Calculated properties

SrGa₂TiO₆ (space group R32, No. 155) by r2SCAN => mean electron effective mass 1.15 electron masses
Au2CuSn (space group Pmm2) by r²SCAN+rVV10 => calculated band gap 0.00 eV
Cd3SeTe2 (space group P-3m1) by PBEsol => volume 25.5 Å³ per atom
CSi3 (space group P3m1) by SevenNet-0 (machine-learned potential) => volume 14.3 Å³ per atom
Au₂Te₂Se, isolated sheet by PBEsol => calculated band gap 0.00 eV
ordered Sn₀.₅Si₀.₅O₂ (space group Cmmm, No. 65) by PW91 => mean electron effective mass 0.26 electron masses
Bi₅Sb₃Se₁₂ (space group Pm, No. 6), +3.6% shear deformation between [100] and [010] by PBE+D3(BJ) (remark: doubtful: the k-points may have missed a band edge, or a crossing of bands) => mean electron effective mass 0.60 electron masses
TiNb₃O₈ (space group Immm, No. 71), under biaxial strain of -3% in the (001) plane by r2SCAN => volume 10.9 Å³ per atom
face-centered cubic titanium by revPBE => density of states within about 0.2 eV of the Fermi level 1.761 states/eV per atom, mean Fermi velocity 3.260 10⁵ m/s, shear modulus (Hill average) 36.81 GPa, Young's modulus (Hill average) 98.90 GPa, elastic constant C11 128.5 GPa, elastic constant C12 93.49 GPa [experimental value: Ti (P63/mmc): Young's modulus = 103 GPa (298 K, wire); Ti (α, P63/mmc): shear modulus = 45.6 GPa]
MnCoAl₂ (space group P4/mmm, No. 123), under biaxial strain of -1.2% in the (110) plane by MACE-MPA-0 (machine-learned potential) => volume 12.1 Å³ per atom
gallium(III) arsenide (space group P6₃/mmc, No. 194) by PET-OMAD-S (machine-learned potential) => bulk modulus 76 GPa [experimental value: GaAs (zincblende, F-43m): bulk modulus = 74.8 GPa]
MoCoNiCu (space group I4̄m2, No. 119), +0.75% shear deformation between [110] and [001] by LDA => density of states within about 0.2 eV of the Fermi level 0.804 states/eV per atom, mean Fermi velocity 2.768 10⁵ m/s